{"formula": "SnSi5C4Ge2", "sg": "P3m1", "case": "N_C center (site 4 of 4), 1-in-12 replacement", "xc": "PET-OMat-S (machine-learned potential)", "ΔE_sub [eV]": 0.01}
{"formula": "TaMoC2", "sg": "P-6m2", "case": "N_C center, 1-in-24 replacement", "xc": "r2SCAN", "ΔE_sub [eV]": -1.97}
{"formula": "SnGe3Si2N8", "sg": "Pm", "case": "Sb_Si center (site 1 of 2), 1-in-4 replacement", "xc": "PBEsol", "ΔE_sub [eV]": 4.92}
{"formula": "pyrite-type PdSe2", "case": "Sb_Se center, 1-in-16 replacement", "xc": "PBE", "ΔE_sub [eV]": -0.35}
{"formula": "ordered GeS0.5Se0.5", "sg": "Pmn21", "case": "I_S center, 1-in-8 replacement", "xc": "rev-vdW-DF2", "remark": "doubtful: it includes the strain energy of another functional's geometry", "ΔE_sub [eV]": 0.94}
{"formula": "BeGeAs2", "sg": "R3m", "case": "Bi_Ge center, 1-in-7 replacement", "xc": "PBE", "ΔE_sub [eV]": 1.19}
{"formula": "LuNbSe4", "sg": "P-6m2", "case": "Ta substituting for Nb, under -1% of biaxial strain in the (0001) plane, 1 in 4", "xc": "PBE+D3(BJ)", "ΔE_sub [eV]": 0.09}
{"formula": "beta-Si3N4", "sg": "P63/m", "case": "C_N center (site 1 of 2), 1-in-24 replacement", "xc": "PBEsol", "ΔE_sub [eV]": 3.79}
{"formula": "orthorhombic MgSiN2", "sg": "Pna21", "case": "Au substituting for Mg, 1 in 8", "xc": "revTPSS", "remark": "doubtful: it includes the strain energy of another functional's geometry", "ΔE_sub [eV]": 5.45}
{"formula": "tetragonal SnO", "case": "Ga_Sn center, 1-in-16 replacement", "xc": "LDA", "remark": "doubtful: it includes the strain energy of another functional's geometry", "ΔE_sub [eV]": 0.46}
{"formula": "RuSbAs", "sg": "Pmn21", "case": "Pb_As center, at a (010) biaxial strain of -1% (ordered structure's axes), site fraction 1/8", "xc": "LAK", "remark": "doubtful: it includes the strain energy of another functional's geometry", "ΔE_sub [eV]": 1.96}
{"formula": "ordered Si0.5Ge0.25Sn0.25", "sg": "P3m1", "case": "Al_Si center (next to 1 Si and 3 Sn), 1-in-18 replacement", "xc": "LDA", "remark": "doubtful: it includes the strain energy of another functional's geometry", "ΔE_sub [eV]": 0.36}
{"formula": "NbWSe4", "sg": "P-6m2", "case": "Sb_W center, 1-in-4 replacement", "xc": "PBE+D3(BJ)", "ΔE_sub [eV]": 3.59}
{"formula": "Mg5ZnO6", "sg": "C2/m", "case": "N_O center (next to 4 Mg and 2 Zn), 1-in-12 replacement", "xc": "PBEsol", "ΔE_sub [eV]": 5.22}
{"formula": "scheelite-type PbMoO4", "case": "W_Mo center, 1-in-4 replacement", "xc": "SCAN", "remark": "doubtful: it includes the strain energy of another functional's geometry", "ΔE_sub [eV]": -0.29}
{"formula": "In", "sg": "Im-3m", "case": "Zn substituting for In, 1 in 32", "xc": "BLYP", "remark": "doubtful: it includes the strain energy of another functional's geometry", "ΔE_sub [eV]": 0.25}